Relaxed structures from a DFT study of Hf at the Σ5 (001) twist grain boundary in bcc Mo

They can include metastable forms and reference structures, such as a clean host or a free molecule. Learned potentials proposed many of the starting structures, and made any amorphous part.

A periodic cell (HfMo163), relaxed in r2SCAN with the first 32 atoms held:
164
Lattice="9.9636 0 0 0 9.9636 0 -1.9842 1.9842 26.1971" pbc="T T T"
Mo 8.542 0.077 0
Mo 5.398 1.915 0
Mo 3.56 5.059 0
Mo 0.416 6.897 0
Mo 2.547 2.244 0.391
Mo 6.412 4.729 0.389
Mo 7.529 7.226 0.391
Mo 1.431 9.711 0.389
Mo 3.637 0.346 1.726
Mo 0.344 1.646 1.73
Mo 8.619 5.328 1.726
Mo 5.326 6.629 1.73
Mo 7.367 2.426 1.924
Mo 4.48 3.487 1.946
Mo 1.596 4.55 1.923
Mo 2.384 7.408 1.924
Mo 9.462 8.469 1.946
Mo 6.578 9.532 1.923
Mo 4.986 2.981 24.251
Mo 1.066 5.079 24.274
Mo 3.925 5.868 24.273
Mo 0.004 7.963 24.251
Mo 6.049 10.062 24.274
Mo -1.057 10.85 24.273
Mo 1.845 2.138 24.471
Mo -1.837 3.827 24.467
Mo 6.827 7.12 24.471
Mo 3.145 8.81 24.467
Mo 6.228 4.914 25.808
Mo -1.239 6.03 25.807
Mo 1.246 9.896 25.808
Mo 3.743 11.012 25.807
Mo 8.487 0.495 3.415
Mo 5.455 1.497 3.412
Mo 2.482 2.454 3.402
Mo 9.463 3.487 3.41
Mo 6.478 4.519 3.399
Mo 3.505 5.476 3.417
Mo 0.475 6.481 3.415
Mo 7.465 7.433 3.398
Mo 4.482 8.468 3.413
Mo 1.498 9.505 3.395
Mo 3.486 0.489 4.949
Mo 0.493 1.502 4.938
Mo 8.468 5.469 4.947
Mo 5.474 6.489 4.943
Mo 7.47 2.489 4.977
Mo 4.487 3.486 4.998
Mo 1.497 4.478 4.992
Mo 2.48 7.471 4.984
Mo 9.462 8.468 4.991
Mo 6.48 9.467 4.982
Mo 5.466 1.496 6.548
Mo -0.496 3.495 6.545
Mo 6.472 4.481 6.542
Mo 7.469 7.463 6.541
Mo 4.49 8.468 6.549
Mo 1.499 9.468 6.536
Mo 8.471 0.496 6.553
Mo 2.484 2.491 6.552
Mo 3.486 5.475 6.556
Mo 0.493 6.481 6.555
Mo 0.525 1.514 8.083
Mo 7.457 2.517 8.092
Mo 8.462 5.477 8.105
Mo 5.475 6.463 8.102
Mo 2.504 7.474 8.113
Mo -0.477 8.424 8.123
Mo 6.439 9.451 8.118
Mo 3.48 10.463 8.107
Mo 4.473 3.477 8.153
Mo 1.49 4.503 8.154
Mo 5.476 1.5 9.697
Mo 2.494 2.533 9.7
Mo -0.483 3.482 9.7
Mo 6.448 4.498 9.68
Mo 3.483 5.449 9.701
Mo 0.5 6.476 9.693
Mo 7.464 7.492 9.689
Mo 4.5 8.463 9.69
Mo 1.483 9.476 9.683
Hf 8.464 10.412 9.734
Mo 0.533 1.538 11.22
Mo 7.534 2.611 11.223
Mo 8.379 5.437 11.173
Mo 5.484 6.475 11.177
Mo 2.594 7.535 11.176
Mo 3.393 10.407 11.181
Mo 4.604 3.349 11.366
Mo 1.364 4.648 11.38
Mo -0.332 8.304 11.418
Mo 6.309 9.598 11.419
Mo 2.425 2.724 12.718
Mo 3.562 5.261 12.718
Mo 7.42 7.7 12.725
Mo 8.546 10.247 12.733
Mo -0.504 3.166 13.048
Mo 4.501 8.138 13.04
Mo 6.463 4.844 13.061
Mo 1.495 9.809 13.071
Mo 6.717 2.035 13.535
Mo -0.73 5.936 13.511
Mo 1.747 7.022 13.512
Mo 4.245 10.917 13.515
Mo 4.816 3.183 14.821
Mo 1.168 4.794 14.815
Mo -0.15 8.141 14.839
Mo 6.14 9.775 14.831
Mo 1.922 1.882 15.025
Mo 4.063 6.083 15.028
Mo 6.905 6.861 15.023
Mo -0.923 11.053 15.033
Mo 7.973 3.987 15.067
Mo 2.998 8.966 15.069
Mo 6.937 1.982 16.501
Mo 0.002 3.007 16.519
Mo 2.992 3.984 16.523
Mo 5.984 4.962 16.526
Mo -0.951 5.985 16.499
Mo 1.958 6.964 16.497
Mo 4.986 7.988 16.522
Mo 7.976 8.962 16.522
Mo 1.003 9.942 16.527
Mo 4.029 10.969 16.499
Mo 4.974 2.99 18.042
Mo 1.009 4.976 18.046
Mo -0.006 7.97 18.046
Mo 5.991 9.959 18.049
Mo 1.996 1.983 18.097
Mo 7.976 3.981 18.108
Mo 3.99 5.979 18.092
Mo 6.979 6.965 18.099
Mo 2.994 8.964 18.109
Mo -0.992 10.96 18.09
Mo 6.975 1.992 19.643
Mo 1.993 6.973 19.643
Mo 0.004 2.987 19.655
Mo 2.993 3.979 19.651
Mo 5.985 4.975 19.661
Mo -0.991 5.974 19.651
Mo 4.986 7.969 19.657
Mo 7.976 8.96 19.651
Mo 1.004 9.957 19.661
Mo 3.99 10.956 19.652
Mo 4.986 2.985 21.197
Mo 1 4.982 21.204
Mo 3.989 5.97 21.214
Mo 0.005 7.967 21.198
Mo 5.981 9.964 21.205
Mo -0.994 10.951 21.213
Mo 1.988 1.989 21.253
Mo 7.986 3.977 21.257
Mo 6.97 6.971 21.253
Mo 3.004 8.959 21.257
Mo 6.976 2.008 22.781
Mo 0.004 2.983 22.79
Mo 2.996 3.958 22.787
Mo 6.02 4.981 22.802
Mo -1.03 5.967 22.799
Mo 1.994 6.989 22.781
Mo 4.987 7.965 22.791
Mo 7.978 8.94 22.787
Mo 1.038 9.962 22.802
Mo 3.953 10.949 22.799

A periodic cell (HfMo163), relaxed in r2SCAN with the first 32 atoms held:
164
Lattice="9.9636 0 0 0 9.9636 0 -1.9842 1.9842 26.1971" pbc="T T T"
Mo 8.542 0.077 0
Mo 5.398 1.915 0
Mo 3.56 5.059 0
Mo 0.416 6.897 0
Mo 2.547 2.244 0.391
Mo 6.412 4.729 0.389
Mo 7.529 7.226 0.391
Mo 1.431 9.711 0.389
Mo 3.637 0.346 1.726
Mo 0.344 1.646 1.73
Mo 8.619 5.328 1.726
Mo 5.326 6.629 1.73
Mo 7.367 2.426 1.924
Mo 4.48 3.487 1.946
Mo 1.596 4.55 1.923
Mo 2.384 7.408 1.924
Mo 9.462 8.469 1.946
Mo 6.578 9.532 1.923
Mo 4.986 2.981 24.251
Mo 1.066 5.079 24.274
Mo 3.925 5.868 24.273
Mo 0.004 7.963 24.251
Mo 6.049 10.062 24.274
Mo -1.057 10.85 24.273
Mo 1.845 2.138 24.471
Mo -1.837 3.827 24.467
Mo 6.827 7.12 24.471
Mo 3.145 8.81 24.467
Mo 6.228 4.914 25.808
Mo -1.239 6.03 25.807
Mo 1.246 9.896 25.808
Mo 3.743 11.012 25.807
Mo 8.488 0.494 3.414
Mo 5.456 1.497 3.409
Mo 2.483 2.453 3.396
Mo 9.464 3.486 3.405
Mo 6.481 4.522 3.391
Mo 3.507 5.476 3.412
Mo 0.475 6.48 3.411
Mo 7.465 7.436 3.394
Mo 4.48 8.467 3.404
Mo 1.497 9.505 3.392
Mo 3.488 0.489 4.944
Mo 0.494 1.504 4.947
Mo 8.47 5.468 4.947
Mo 5.476 6.486 4.94
Mo 7.468 2.489 4.983
Mo 4.481 3.486 4.998
Mo 1.497 4.482 4.992
Mo 2.486 7.473 4.987
Mo 9.466 8.467 4.999
Mo 6.482 9.463 4.991
Mo 8.473 0.497 6.546
Mo 5.476 1.494 6.544
Mo 2.489 2.486 6.538
Mo -0.493 3.484 6.534
Mo 6.478 4.486 6.533
Mo 3.488 5.47 6.549
Mo 7.473 7.477 6.541
Mo 4.48 8.467 6.538
Mo 1.488 9.469 6.529
Mo 0.494 6.476 6.555
Mo 0.496 1.494 8.125
Mo 7.471 2.491 8.103
Mo 4.476 3.477 8.147
Mo 1.492 4.498 8.149
Mo 8.469 5.472 8.106
Mo 5.477 6.476 8.087
Mo 2.488 7.48 8.113
Mo 6.484 9.472 8.146
Mo 3.486 10.46 8.096
Mo -0.496 8.451 8.151
Mo 5.48 1.493 9.668
Mo 2.516 2.528 9.675
Mo -0.493 3.509 9.661
Mo 6.454 4.494 9.668
Mo 3.482 5.445 9.695
Mo 0.498 6.476 9.699
Mo 7.478 7.502 9.691
Mo 4.507 8.456 9.674
Mo 1.49 9.442 9.657
Mo 8.444 10.42 9.679
Mo 5.481 6.475 11.139
Mo 7.548 2.557 11.178
Mo 8.374 5.441 11.168
Mo 2.585 7.506 11.166
Mo 3.413 10.392 11.179
Hf 0.499 1.493 11.297
Mo 4.647 3.338 11.354
Mo 1.36 4.612 11.388
Mo -0.362 8.336 11.387
Mo 6.315 9.611 11.356
Mo 3.591 5.248 12.712
Mo 7.372 7.699 12.709
Mo 2.543 2.75 12.757
Mo 8.42 10.197 12.761
Mo -0.611 3.321 13.008
Mo 1.609 9.625 13.008
Mo 6.409 4.928 13.113
Mo 4.55 8.024 13.103
Mo 6.695 2.084 13.523
Mo -0.752 5.979 13.519
Mo 1.753 6.969 13.517
Mo 4.269 10.862 13.526
Mo 4.784 3.176 14.82
Mo 1.14 4.794 14.829
Mo -0.138 8.151 14.833
Mo 6.184 9.766 14.814
Mo 1.905 1.863 14.992
Mo 4.064 6.069 15.042
Mo 6.902 6.876 15.041
Mo -0.904 11.081 14.994
Mo 7.943 4 15.076
Mo 3.023 8.946 15.076
Mo 6.938 1.979 16.49
Mo -0.003 3.006 16.511
Mo 2.984 3.973 16.523
Mo 5.978 4.961 16.543
Mo -0.952 5.991 16.503
Mo 1.955 6.953 16.499
Mo 4.989 7.985 16.538
Mo 7.983 8.972 16.524
Mo 1.006 9.94 16.517
Mo 4.027 10.965 16.494
Mo 4.971 2.986 18.042
Mo -0.003 7.972 18.047
Mo 5.993 9.96 18.045
Mo 1.994 1.98 18.086
Mo 7.974 3.98 18.111
Mo 1.004 4.973 18.05
Mo 3.986 5.976 18.098
Mo 6.98 6.966 18.106
Mo 2.993 8.962 18.111
Mo -0.991 10.961 18.079
Mo 6.972 1.991 19.64
Mo 1.993 6.972 19.644
Mo 3.991 10.955 19.649
Mo 0.001 2.986 19.652
Mo 2.991 3.975 19.651
Mo 5.982 4.973 19.666
Mo -0.993 5.974 19.653
Mo 4.987 7.97 19.661
Mo 7.977 8.962 19.651
Mo 1.005 9.957 19.657
Mo 1.986 1.989 21.249
Mo 4.985 2.984 21.197
Mo 0.999 4.981 21.205
Mo 3.987 5.969 21.216
Mo 0.005 7.968 21.198
Mo 5.981 9.964 21.204
Mo -0.994 10.951 21.209
Mo 7.986 3.976 21.257
Mo 6.97 6.97 21.256
Mo 3.004 8.96 21.258
Mo 6.976 2.007 22.78
Mo 0.004 2.983 22.789
Mo 2.995 3.957 22.787
Mo 6.019 4.98 22.804
Mo -1.03 5.967 22.799
Mo 1.994 6.989 22.781
Mo 4.987 7.966 22.793
Mo 7.979 8.94 22.786
Mo 1.037 9.963 22.8
Mo 3.952 10.948 22.798

A slab (HfMo163), relaxed in r2SCAN with the first 32 atoms held:
164
Lattice="9.9636 0 0 0 9.9636 0 0 0 38.3" pbc="T T F"
Mo 6.091 0.108 15.738
Mo 8.925 0.887 15.743
Mo 5.013 2.987 15.703
Mo 1.109 5.09 15.738
Mo 3.943 5.869 15.743
Mo 0.031 7.969 15.703
Mo 1.841 2.189 15.95
Mo 8.189 3.787 15.952
Mo 6.823 7.171 15.95
Mo 3.207 8.769 15.952
Mo 3.747 1.057 17.239
Mo 6.282 4.921 17.241
Mo 8.729 6.039 17.239
Mo 1.3 9.903 17.241
Mo 6.525 2.136 17.725
Mo 3.495 3.86 17.706
Mo 1.543 7.118 17.725
Mo 8.477 8.842 17.706
Mo 9.441 1.721 18.032
Mo 0.591 4.265 18.031
Mo 4.458 6.703 18.032
Mo 5.572 9.247 18.031
Mo 1.653 2.368 19.405
Mo 8.374 3.621 19.4
Mo 6.635 7.35 19.405
Mo 3.392 8.603 19.4
Mo 7.506 0.505 19.589
Mo 4.61 1.551 19.585
Mo 5.417 4.436 19.588
Mo 2.524 5.487 19.589
Mo 9.592 6.533 19.585
Mo 0.435 9.418 19.588
Hf 6.025 0.032 6.204
Mo 8.9 0.815 6.527
Mo 2.115 2.212 6.511
Mo 4.95 2.807 6.538
Mo 8.113 4.215 6.5
Mo 0.903 4.777 6.498
Mo 4.13 6.228 6.49
Mo 6.852 6.777 6.51
Mo 0.189 8.174 6.505
Mo 2.966 8.717 6.508
Mo 1.043 0.025 7.937
Mo 7.022 2.009 7.939
Mo 0.042 2.979 7.939
Mo 3.026 4.009 7.938
Mo 6.004 4.972 7.946
Mo 9.008 5.987 7.943
Mo 2.006 6.962 7.947
Mo 8.017 8.954 7.947
Mo 4.007 1.004 7.955
Mo 5.022 7.982 7.992
Mo 6.019 0.009 9.502
Mo 9.003 0.995 9.542
Mo 2.042 2.002 9.55
Mo 5.016 2.988 9.543
Mo 7.999 3.971 9.533
Mo 1.024 4.981 9.536
Mo 4.025 5.989 9.537
Mo 0.027 7.987 9.531
Mo 7.015 6.965 9.558
Mo 3.016 8.971 9.557
Mo 1.033 0.006 11.107
Mo 4.017 0.997 11.118
Mo 7.004 1.994 11.105
Mo 0.027 2.992 11.099
Mo 3.027 3.979 11.1
Mo 6.018 4.98 11.112
Mo 9.001 5.991 11.114
Mo 2.03 6.98 11.105
Mo 5.02 7.973 11.118
Mo 8.005 8.971 11.103
Mo 6.01 0.011 12.667
Mo 9.004 0.985 12.674
Mo 2.02 2 12.718
Mo 5.016 2.991 12.667
Mo 8.015 3.979 12.712
Mo 1.027 4.991 12.675
Mo 4.021 5.974 12.673
Mo 6.998 6.976 12.721
Mo 0.032 7.974 12.661
Mo 3.031 8.963 12.723
Mo 7.007 2.013 14.232
Mo 0.033 2.991 14.226
Mo 3.024 3.966 14.233
Mo 2.025 6.996 14.235
Mo 5.016 7.972 14.23
Mo 8.008 8.948 14.232
Mo 1.071 0.01 14.263
Mo 3.979 0.989 14.263
Mo 6.055 4.991 14.261
Mo 8.96 5.968 14.263
Mo 2.522 0.504 21.051
Mo 9.501 1.537 21.054
Mo 6.526 2.494 21.066
Mo 3.499 3.496 21.064
Mo 0.528 4.455 21.055
Mo 7.505 5.486 21.051
Mo 4.519 6.518 21.055
Mo 1.545 7.475 21.066
Mo 8.481 8.478 21.064
Mo 5.51 9.437 21.054
Mo 1.528 2.488 22.621
Mo 8.499 3.503 22.622
Mo 6.51 7.47 22.621
Mo 3.518 8.485 22.622
Mo 7.503 0.505 22.658
Mo 4.517 1.502 22.658
Mo 5.509 4.49 22.658
Mo 2.521 5.486 22.658
Mo 9.499 6.484 22.658
Mo 0.527 9.472 22.658
Mo 2.521 0.503 24.197
Mo 9.496 1.506 24.197
Mo 6.511 2.498 24.196
Mo 3.518 3.491 24.203
Mo 0.531 4.49 24.197
Mo 7.503 5.484 24.197
Mo 4.515 6.488 24.197
Mo 1.53 7.48 24.196
Mo 8.499 8.473 24.203
Mo 5.513 9.471 24.196
Mo 7.502 0.508 25.804
Mo 4.522 1.503 25.803
Mo 1.528 2.497 25.782
Mo 8.497 3.492 25.796
Mo 5.511 4.489 25.803
Mo 2.52 5.49 25.804
Mo 9.504 6.484 25.803
Mo 6.51 7.479 25.782
Mo 3.515 8.474 25.796
Mo 0.53 9.47 25.803
Mo 2.521 0.495 27.344
Mo 9.487 1.502 27.342
Mo 6.509 2.498 27.317
Mo 3.529 3.493 27.345
Mo 0.53 4.501 27.341
Mo 7.503 5.477 27.344
Mo 4.505 6.484 27.342
Mo 1.527 7.479 27.317
Mo 8.511 8.475 27.345
Mo 5.512 9.483 27.341
Mo 1.526 2.496 28.9
Mo 6.508 7.478 28.9
Mo 7.484 0.514 28.982
Mo 4.525 1.522 28.984
Mo 8.492 3.475 28.983
Mo 5.531 4.481 28.982
Mo 2.502 5.496 28.982
Mo 9.507 6.504 28.984
Mo 3.51 8.457 28.983
Mo 0.55 9.463 28.982
Mo 6.51 2.499 30.324
Mo 1.528 7.481 30.324
Mo 2.535 0.636 30.422
Mo 9.626 1.488 30.421
Mo 3.388 3.509 30.424
Mo 0.515 4.362 30.42
Mo 7.517 5.617 30.422
Mo 4.644 6.47 30.421
Mo 8.37 8.491 30.424
Mo 5.497 9.344 30.42
Mo 1.526 2.501 31.806
Mo 6.508 7.482 31.806

A slab (HfMo163), relaxed in r2SCAN with the first 32 atoms held:
164
Lattice="9.9636 0 0 0 9.9636 0 0 0 38.3" pbc="T T F"
Mo 6.091 0.108 15.738
Mo 8.925 0.887 15.743
Mo 5.013 2.987 15.703
Mo 1.109 5.09 15.738
Mo 3.943 5.869 15.743
Mo 0.031 7.969 15.703
Mo 1.841 2.189 15.95
Mo 8.189 3.787 15.952
Mo 6.823 7.171 15.95
Mo 3.207 8.769 15.952
Mo 3.747 1.057 17.239
Mo 6.282 4.921 17.241
Mo 8.729 6.039 17.239
Mo 1.3 9.903 17.241
Mo 6.525 2.136 17.725
Mo 3.495 3.86 17.706
Mo 1.543 7.118 17.725
Mo 8.477 8.842 17.706
Mo 9.441 1.721 18.032
Mo 0.591 4.265 18.031
Mo 4.458 6.703 18.032
Mo 5.572 9.247 18.031
Mo 1.653 2.368 19.405
Mo 8.374 3.621 19.4
Mo 6.635 7.35 19.405
Mo 3.392 8.603 19.4
Mo 7.506 0.505 19.589
Mo 4.61 1.551 19.585
Mo 5.417 4.436 19.588
Mo 2.524 5.487 19.589
Mo 9.592 6.533 19.585
Mo 0.435 9.418 19.588
Hf 9.005 1.023 6.203
Mo 1.908 1.827 6.534
Mo 5.116 3.214 6.507
Mo 7.946 3.801 6.54
Mo 1.131 5.215 6.498
Mo 3.904 5.765 6.498
Mo 7.105 7.215 6.496
Mo 9.838 7.765 6.508
Mo 3.174 9.159 6.51
Mo 5.952 9.701 6.503
Mo 4.029 1.012 7.934
Mo 0.046 2.999 7.94
Mo 3.03 3.97 7.937
Mo 6.014 5.006 7.945
Mo 8.993 5.96 7.948
Mo 2.032 6.984 7.938
Mo 4.99 7.956 7.949
Mo 1.039 9.949 7.948
Mo 6.995 1.999 7.955
Mo 8.007 8.973 7.994
Mo 6 0.006 9.545
Mo 9.007 0.995 9.503
Mo 5.032 2.994 9.532
Mo 1.023 4.968 9.523
Mo 4.011 5.968 9.537
Mo 7.01 6.988 9.55
Mo 0.037 7.959 9.544
Mo 3.012 8.981 9.548
Mo 2.027 1.991 9.555
Mo 8.004 3.981 9.559
Mo 1.033 0.004 11.115
Mo 4.012 1 11.107
Mo 7.007 1.995 11.109
Mo 0.031 2.985 11.107
Mo 3.017 3.982 11.097
Mo 6.017 4.977 11.112
Mo 8.998 5.974 11.113
Mo 2.028 6.988 11.101
Mo 5.02 7.972 11.105
Mo 8.009 8.963 11.119
Mo 6.006 0.006 12.677
Mo 9.002 0.988 12.669
Mo 2.017 1.992 12.72
Mo 5.02 2.991 12.662
Mo 8.014 3.981 12.723
Mo 1.029 4.986 12.666
Mo 4.019 5.966 12.675
Mo 6.998 6.982 12.721
Mo 0.031 7.966 12.666
Mo 3.029 8.963 12.717
Mo 7.006 2.014 14.234
Mo 0.034 2.99 14.226
Mo 3.024 3.966 14.232
Mo 2.024 6.994 14.234
Mo 5.015 7.97 14.228
Mo 8.006 8.947 14.237
Mo 1.071 0.01 14.262
Mo 3.977 0.985 14.26
Mo 6.05 4.988 14.264
Mo 8.96 5.969 14.263
Mo 2.522 0.504 21.051
Mo 9.5 1.537 21.055
Mo 6.526 2.494 21.067
Mo 3.499 3.496 21.064
Mo 0.528 4.454 21.054
Mo 7.505 5.486 21.051
Mo 4.519 6.518 21.054
Mo 1.544 7.475 21.066
Mo 8.481 8.478 21.064
Mo 5.51 9.437 21.055
Mo 1.528 2.488 22.621
Mo 8.499 3.503 22.622
Mo 6.51 7.47 22.621
Mo 3.518 8.485 22.622
Mo 7.503 0.505 22.658
Mo 4.517 1.502 22.658
Mo 5.509 4.49 22.658
Mo 2.522 5.487 22.658
Mo 9.499 6.484 22.658
Mo 0.527 9.472 22.658
Mo 2.521 0.503 24.197
Mo 9.496 1.506 24.197
Mo 6.511 2.498 24.196
Mo 3.518 3.491 24.203
Mo 0.531 4.49 24.196
Mo 7.503 5.484 24.197
Mo 4.515 6.488 24.197
Mo 1.529 7.48 24.196
Mo 8.499 8.473 24.203
Mo 5.513 9.472 24.197
Mo 7.502 0.508 25.804
Mo 4.522 1.503 25.803
Mo 1.528 2.497 25.782
Mo 8.497 3.492 25.796
Mo 5.511 4.489 25.803
Mo 2.52 5.49 25.804
Mo 9.504 6.485 25.803
Mo 6.51 7.479 25.782
Mo 3.515 8.474 25.796
Mo 0.53 9.471 25.803
Mo 2.522 0.495 27.345
Mo 9.487 1.502 27.342
Mo 6.509 2.498 27.318
Mo 3.529 3.493 27.345
Mo 0.53 4.501 27.341
Mo 7.503 5.477 27.345
Mo 4.505 6.484 27.342
Mo 1.527 7.48 27.318
Mo 8.511 8.475 27.345
Mo 5.512 9.483 27.342
Mo 1.526 2.497 28.9
Mo 6.508 7.478 28.9
Mo 7.484 0.514 28.982
Mo 4.525 1.522 28.984
Mo 8.492 3.476 28.983
Mo 5.531 4.482 28.982
Mo 2.502 5.496 28.982
Mo 9.507 6.504 28.984
Mo 3.511 8.457 28.983
Mo 0.55 9.463 28.982
Mo 6.51 2.5 30.324
Mo 1.528 7.482 30.324
Mo 2.536 0.636 30.422
Mo 9.626 1.488 30.421
Mo 3.388 3.509 30.424
Mo 0.515 4.362 30.42
Mo 7.518 5.618 30.422
Mo 4.644 6.47 30.421
Mo 8.37 8.491 30.424
Mo 5.497 9.344 30.42
Mo 1.526 2.5 31.806
Mo 6.508 7.482 31.806

A slab (HfMo163), relaxed in r2SCAN with the first 32 atoms held:
164
Lattice="9.9636 0 0 0 9.9636 0 0 0 38.3" pbc="T T F"
Mo 6.091 0.108 15.738
Mo 8.925 0.887 15.743
Mo 5.013 2.987 15.703
Mo 1.109 5.09 15.738
Mo 3.943 5.869 15.743
Mo 0.031 7.969 15.703
Mo 1.841 2.189 15.95
Mo 8.189 3.787 15.952
Mo 6.823 7.171 15.95
Mo 3.207 8.769 15.952
Mo 3.747 1.057 17.239
Mo 6.282 4.921 17.241
Mo 8.729 6.039 17.239
Mo 1.3 9.903 17.241
Mo 6.525 2.136 17.725
Mo 3.495 3.86 17.706
Mo 1.543 7.118 17.725
Mo 8.477 8.842 17.706
Mo 9.441 1.721 18.032
Mo 0.591 4.265 18.031
Mo 4.458 6.703 18.032
Mo 5.572 9.247 18.031
Mo 1.653 2.368 19.405
Mo 8.374 3.621 19.4
Mo 6.635 7.35 19.405
Mo 3.392 8.603 19.4
Mo 7.506 0.505 19.589
Mo 4.61 1.551 19.585
Mo 5.417 4.436 19.588
Mo 2.524 5.487 19.589
Mo 9.592 6.533 19.585
Mo 0.435 9.418 19.588
Hf 2 1.997 6.208
Mo 5.762 0.102 6.491
Mo 9.187 0.932 6.537
Mo 5.222 2.832 6.506
Mo 7.771 4.089 6.499
Mo 1.193 4.87 6.532
Mo 3.827 6.134 6.508
Mo 7.214 6.85 6.499
Mo 9.768 8.062 6.508
Mo 3.28 8.917 6.508
Mo 7.024 1.984 7.943
Mo 0.02 3.002 7.936
Mo 3.035 3.996 7.947
Mo 6.001 4.988 7.943
Mo 9.012 5.983 7.943
Mo 2.005 6.985 7.931
Mo 5.027 7.945 7.949
Mo 7.98 8.97 7.941
Mo 4.012 1 7.999
Mo 1.022 9.95 7.957
Mo 5.998 0.006 9.537
Mo 9.004 0.994 9.546
Mo 2.023 1.998 9.514
Mo 5.026 2.996 9.544
Mo 8.02 3.978 9.534
Mo 1.028 4.985 9.544
Mo 4.004 5.964 9.538
Mo 7.013 6.969 9.548
Mo 0.027 7.985 9.534
Mo 3.018 8.957 9.558
Mo 1.035 0.001 11.117
Mo 4.013 1 11.129
Mo 7.008 1.997 11.1
Mo 0.034 2.985 11.106
Mo 3.017 3.982 11.104
Mo 6.003 4.983 11.114
Mo 8.994 5.972 11.112
Mo 2.019 6.975 11.095
Mo 5.014 7.976 11.104
Mo 8.011 8.966 11.1
Mo 6.006 0.01 12.671
Mo 9.004 0.987 12.675
Mo 2.015 1.996 12.715
Mo 5.018 2.988 12.667
Mo 8.017 3.98 12.713
Mo 1.032 4.991 12.674
Mo 4.018 5.966 12.672
Mo 6.998 6.976 12.722
Mo 0.03 7.975 12.663
Mo 3.034 8.96 12.723
Mo 7.006 2.013 14.232
Mo 0.034 2.992 14.225
Mo 3.025 3.965 14.231
Mo 2.024 6.995 14.23
Mo 5.016 7.971 14.227
Mo 8.008 8.945 14.233
Mo 1.069 0.01 14.263
Mo 3.978 0.985 14.267
Mo 6.053 4.991 14.266
Mo 8.956 5.968 14.264
Mo 2.522 0.504 21.051
Mo 9.5 1.537 21.055
Mo 6.526 2.494 21.066
Mo 3.499 3.496 21.064
Mo 0.528 4.455 21.055
Mo 7.504 5.486 21.051
Mo 4.518 6.519 21.055
Mo 1.544 7.476 21.066
Mo 8.481 8.478 21.064
Mo 5.51 9.437 21.054
Mo 1.527 2.489 22.621
Mo 8.498 3.504 22.622
Mo 6.509 7.471 22.621
Mo 3.517 8.486 22.622
Mo 7.502 0.506 22.658
Mo 4.516 1.503 22.658
Mo 5.508 4.491 22.658
Mo 2.521 5.487 22.658
Mo 9.498 6.485 22.658
Mo 0.526 9.473 22.658
Mo 2.519 0.504 24.197
Mo 9.495 1.508 24.197
Mo 6.51 2.5 24.196
Mo 3.516 3.493 24.203
Mo 0.529 4.491 24.196
Mo 7.501 5.486 24.197
Mo 4.513 6.49 24.197
Mo 1.528 7.481 24.196
Mo 8.498 8.475 24.203
Mo 5.511 9.473 24.196
Mo 7.5 0.51 25.804
Mo 4.52 1.505 25.803
Mo 1.526 2.499 25.782
Mo 8.495 3.494 25.796
Mo 5.51 4.491 25.803
Mo 2.518 5.492 25.804
Mo 9.502 6.487 25.803
Mo 6.508 7.481 25.782
Mo 3.513 8.476 25.796
Mo 0.528 9.472 25.803
Mo 2.519 0.497 27.345
Mo 9.485 1.505 27.342
Mo 6.507 2.5 27.317
Mo 3.527 3.495 27.345
Mo 0.528 4.503 27.341
Mo 7.501 5.479 27.344
Mo 4.503 6.486 27.342
Mo 1.525 7.482 27.317
Mo 8.509 8.477 27.345
Mo 5.51 9.485 27.341
Mo 1.524 2.499 28.899
Mo 6.505 7.481 28.899
Mo 7.481 0.517 28.982
Mo 4.522 1.525 28.984
Mo 8.49 3.478 28.983
Mo 5.529 4.484 28.982
Mo 2.5 5.499 28.982
Mo 9.504 6.507 28.984
Mo 3.508 8.46 28.983
Mo 0.547 9.466 28.982
Mo 6.506 2.503 30.324
Mo 1.526 7.484 30.324
Mo 2.533 0.638 30.422
Mo 9.623 1.49 30.421
Mo 3.385 3.512 30.424
Mo 0.512 4.364 30.419
Mo 7.515 5.62 30.422
Mo 4.641 6.472 30.421
Mo 8.367 8.494 30.424
Mo 5.494 9.347 30.42
Mo 1.523 2.503 31.806
Mo 6.504 7.485 31.805
